r2SCAN shifted to the HSE06 gap gives Li2CaZnF6 (R3) a refractive index perpendicular to the c axis at 589 nm of 1.45 and a n (E ∥ c, λ = 589 nm) of 1.44.
r²SCAN gives Ni6CuB2 (Immm) a nickel 3d density of states at the Fermi energy per eV per nickel atom of 0.57, a copper 3d density of states at the Fermi energy per eV per copper atom of 0.18 and a boron 2p density of states at the Fermi energy per eV per boron atom of 0.15.
r²SCAN gives Ti2VPt (P4/mmm) a magnetic moment per atom of 0.00 μB/atom.
r2SCAN+rVV10 predicts that monoclinic Cs$_{3}$LaPu$_{2}$Se$_{6}$ (C2/m, No. 12) has an n-type DOS effective mass of 18 m_e, an effective density of states for electrons at T = 300 K of 2e+21 cm⁻³, an energy separation to the next conduction band of the same spin of 0.00 eV, a density of states effective mass of holes of 19 m_e, a hole effective density of states (Nv) at 300 K of 2e+21 cm⁻³ and a VB1–VB2 splitting in the spin channel of the VBM of 0.00 eV.